[r²SCAN+rVV10] Si(100)-(2×1), with one H on each dimer atom, after replacing 1.7 H per nm² by Cl, reaction H(surface) + 1/2 Cl2(g) → Cl(surface) + 1/2 H2(g), 1.18 nm² cell (remark: this method missed its lab check on metals): integral reaction energy at this coverage, averaged from zero coverage = -1.81 eV
[r²SCAN+rVV10] S-covered Ir(111) at a coverage of 7.9 S atoms/nm², starting from the clean surface, reaction H2S(g) → S(surface) + H2(g), lateral cell area of 0.76 nm² (remark: this method missed its lab check): integral reaction energy at this coverage, averaged from zero coverage = -1.78 eV
[r²SCAN+rVV10] initially bare Pt(111), after adsorbing 11.2 O per nm², reaction 1/2 O2(g) → O(surface), 0.80 nm² cell (remark: this method missed its lab check; a rebuilt layer, which a real surface needn't reach; r2SCAN+rVV10's magnetism here may be an artefact): integral reaction energy at this coverage, averaged from zero coverage = -1.00 eV, mean ΔE_rxn from 7.5 nm⁻² up to this coverage = -0.82 eV
[rev-vdW-DF2//r²SCAN+rVV10] F/TiN(100) with 5.6 F atoms nm⁻² adsorbed on the originally clean surface, reaction F(g) → F(surface), lateral cell area of 0.71 nm² (remark: not checked against measurements): integral reaction energy at this coverage, averaged from zero coverage = -5.38 eV
[rev-vdW-DF2//r²SCAN+rVV10] Br-covered Cu(111) at a coverage of 18.2 Br atoms/nm², starting from the clean surface, reaction Br(g) → Br(surface), lateral cell area of 0.66 nm² (remark: r2SCAN+rVV10 missed its lab check; a rebuilt layer, which a real surface needn't reach): integral reaction energy at this coverage, averaged from zero coverage = -2.19 eV
[rev-vdW-DF2//r²SCAN+rVV10] initially clean monoclinic HfO2(-111) with 6.9 HF per nm² adsorbed, reaction HF(g) → HF(surface, split or whole), lateral cell area of 1.31 nm² (remark: not checked against measurements; a rebuilt layer, which a real surface needn't reach): integral reaction energy at this coverage, averaged from zero coverage = -1.65 eV, mean ΔE_rxn from 5.3 nm⁻² up to this coverage = -1.42 eV
[rev-vdW-DF2//r²SCAN+rVV10] Cl-covered Al(100) at a coverage of 9.4 Cl atoms/nm², starting from the clean surface, reaction 1/2 Cl2(g) → Cl(surface), lateral cell area of 1.27 nm² (remark: r2SCAN+rVV10 missed its lab check; a rebuilt layer, which a real surface needn't reach): integral reaction energy at this coverage, averaged from zero coverage = -2.22 eV, mean ΔE_rxn from 6.3 nm⁻² up to this coverage = -2.19 eV
[HSE06//r²SCAN+rVV10] clean (110) surface of rutile-phase TiO2 following HF adsorption to a coverage of 2.6 molecules/nm², reaction HF(g) → HF(surface, split or whole), lateral cell area of 1.15 nm² (remark: not checked against measurements; a rebuilt layer, which a real surface needn't reach; sensitive to the slab's thickness): integral reaction energy at this coverage, averaged from zero coverage = -1.36 eV, mean ΔE_rxn from 1.7 nm⁻² up to this coverage = -1.30 eV
[r²SCAN+rVV10] H-covered Mo(110) at a coverage of 21.5 H atoms/nm², starting from the clean surface, reaction 1/2 H2(g) → H(surface), lateral cell area of 0.84 nm² (remark: this method missed its lab check): integral reaction energy at this coverage, averaged from zero coverage = -0.54 eV, mean ΔE_rxn from 14.3 nm⁻² up to this coverage = -0.01 eV
[r²SCAN+rVV10] (0001) surface of fluorinated α-Al2O3, 15.3 bridging fluorine atoms per nm², with a further 1.5 HF per nm² adsorbed, reaction HF(g) → HF(surface, split or whole), lateral cell area of 1.37 nm² (remark: not checked against measurements; a rebuilt layer, which a real surface needn't reach): integral reaction energy at this coverage, averaged from zero coverage = -0.56 eV, mean ΔE_rxn from 0.7 nm⁻² up to this coverage = -0.95 eV
[r²SCAN+rVV10] rearranged form of bare β-Si3N4(0001), after replacing 2 N by 3 O at 2.7 places per nm², reaction 2 N(surface) + 3/2 O2(g) → 3 O(surface) + N2(g), 1.50 nm² cell (remark: not checked against measurements; a rebuilt layer, which a real surface needn't reach; its edge-sharing tetrahedra may be unusually reactive): integral reaction energy at this coverage, averaged from zero coverage = -11.11 eV
[(RPA+rSE)@PBEsol//r²SCAN+rVV10] 7.4 HCl per nm² adsorbed on hydroxylated wurtzite ZnO(0001) with 5.6 bridging OH per nm², reaction HCl(g) → HCl(surface, split or whole), lateral cell area of 1.08 nm² (remark: not checked against measurements; a rebuilt layer, which a real surface needn't reach; the polar slab has an unscreened field): integral reaction energy at this coverage, averaged from zero coverage = -1.44 eV
[rev-vdW-DF2//r²SCAN+rVV10] reconstructed hydroxylated hexagonal La2O3(0001) with OH groups after adsorption of 0.8 HF/nm², reaction HF(g) → HF(surface, split or whole), lateral cell area of 1.20 nm² (remark: not checked against measurements; a rebuilt layer, which a real surface needn't reach): integral reaction energy at this coverage, averaged from zero coverage = -1.89 eV
[rev-vdW-DF2//r²SCAN+rVV10] rearranged fluorinated β-Ga2O3(010) (terminal F and μ-F) + 0.7 adsorbed HF/nm², reaction HF(g) → HF(surface, split or whole), lateral cell area of 1.37 nm² (remark: not checked against measurements; a rebuilt layer, which a real surface needn't reach): integral reaction energy at this coverage, averaged from zero coverage = -0.84 eV
[rev-vdW-DF2//r²SCAN+rVV10] Cl/Ge(100), coverage 12.5 Cl nm⁻², adsorbed on the clean p(2×2) buckled-dimer reconstruction, reaction 1/2 Cl2(g) → Cl(surface), lateral cell area of 1.28 nm² (remark: r2SCAN+rVV10 missed its lab check on metals; a rebuilt layer, which a real surface needn't reach): integral reaction energy at this coverage, averaged from zero coverage = -1.61 eV, mean ΔE_rxn from 9.4 nm⁻² up to this coverage = -1.39 eV
[HSE06//r²SCAN+rVV10] Si0.5Ge0.5(100)-(2×1), with one H on each dimer atom, after adsorbing 6.5 O per nm², reaction H2O(g) → O(surface) + H2(g), 1.23 nm² cell (remark: r2SCAN+rVV10 missed its lab check on metals; a rebuilt layer, which a real surface needn't reach; one random arrangement of the alloy): integral reaction energy at this coverage, averaged from zero coverage = -1.02 eV
[RPBE//r²SCAN+rVV10] F/NiAl(110) with 1.1 F atoms nm⁻² adsorbed on the originally clean surface, reaction HF(g) → F(surface) + 1/2 H2(g), lateral cell area of 0.92 nm² (remark: r2SCAN+rVV10 missed its lab check): integral reaction energy at this coverage, averaged from zero coverage = -0.72 eV
[RPA@PBEsol//r²SCAN+rVV10] initially bare bixbyite In2O3(111), after replacing 6.8 O per nm² by S, reaction O(surface) + H2S(g) → S(surface) + H2O(g), 1.78 nm² cell (remark: not checked against measurements): integral reaction energy at this coverage, averaged from zero coverage = -0.82 eV
[RPBE//r²SCAN+rVV10] OH-covered m-ZrO2(-111) with 4.5 nm⁻² bridge-bonded OH, after one-for-one Cl-for-OH exchange of 1.5 OH nm⁻², reaction OH(surface) + 1/2 Cl2(g) → Cl(surface) + 1/2 O2(g) + 1/2 H2(g), lateral cell area of 1.33 nm² (remark: not checked against measurements): integral reaction energy at this coverage, averaged from zero coverage = 0.94 eV
[rev-vdW-DF2//r²SCAN+rVV10] (101) surface of α-cristobalite SiO2 at an initial F coverage of 4.9 nm⁻² and an added HF coverage of 0.6 nm⁻², reaction HF(g) → HF(surface, split or whole), lateral cell area of 1.63 nm² (remark: not checked against measurements; a rebuilt layer, which a real surface needn't reach): integral reaction energy at this coverage, averaged from zero coverage = -0.39 eV
[rev-vdW-DF2//r²SCAN+rVV10] Br/RuAl(110) with 4.0 Br atoms nm⁻² adsorbed on the originally clean surface, reaction Br(g) → Br(surface), lateral cell area of 1.00 nm² (remark: r2SCAN+rVV10 missed its lab check; r2SCAN+rVV10's magnetism here may be an artefact): integral reaction energy at this coverage, averaged from zero coverage = -3.39 eV
[r²SCAN+rVV10] O-covered Ru(10-10) at a coverage of 17.4 O atoms/nm², starting from the clean surface, reaction O(g) → O(surface), lateral cell area of 0.92 nm² (remark: this method missed its lab check; a rebuilt layer, which a real surface needn't reach; r2SCAN+rVV10's magnetism here may be an artefact): integral reaction energy at this coverage, averaged from zero coverage = -4.98 eV
[r²SCAN+rVV10] AlN(10-10), with one NH2 on each top Al and one H on each top N, after replacing 6.5 NH2 per nm² by F, reaction NH2(surface) + 1/2 F2(g) → F(surface) + 1/2 N2(g) + H2(g), lateral cell area of 0.93 nm² (remark: not checked against measurements): integral reaction energy at this coverage, averaged from zero coverage = -3.06 eV
[HSE06//r²SCAN+rVV10] surface-fluorinated rutile-type SnO2(110) with initial F densities of 4.7 nm⁻² (terminal) and 4.7 nm⁻² (bridging), after HF adsorption to 0.8 nm⁻², reaction HF(g) → HF(surface, split or whole), lateral cell area of 1.29 nm² (remark: not checked against measurements; sensitive to the slab's thickness): integral reaction energy at this coverage, averaged from zero coverage = -0.25 eV
[r²SCAN+rVV10] Cl-covered Ni(111) at a coverage of 9.6 Cl atoms/nm², starting from the clean surface, reaction Cl(g) → Cl(surface), lateral cell area of 0.62 nm² (remark: this method missed its lab check): integral reaction energy at this coverage, averaged from zero coverage = -3.34 eV
[r²SCAN+rVV10] H/InP(110) with 2.7 H atoms nm⁻² adsorbed on the originally clean surface, reaction 1/2 H2(g) → H(surface), lateral cell area of 1.47 nm² (remark: this method missed its lab check on metals): integral reaction energy at this coverage, averaged from zero coverage = -0.18 eV, mean ΔE_rxn from 1.4 nm⁻² up to this coverage = -0.20 eV